At the rev-vdW-DF2 level, HF_ads → F_ads + H_ads on the (0001) surface of ruthenium shows a F-H distance in the transition state (breaking bond) of 1.29 Å, a magnitude of the transition state's imaginary frequency (rigid slab) of 1083 cm-1, a net Bader charge on the adsorbate in the transition state of -0.44 e and a zero-point correction to the forward barrier of -0.15 eV. At the rev-vdW-DF2 level, HF_ads → F_ads + H_ads on the (110) surface of molybdenum shows a F-H distance in the transition state (breaking bond) of 1.16 Å, a magnitude of the transition state's imaginary frequency (rigid slab) of 936 cm-1, a net Bader charge on the adsorbate in the transition state of -0.46 e and a zero-point correction to the forward barrier of -0.12 eV.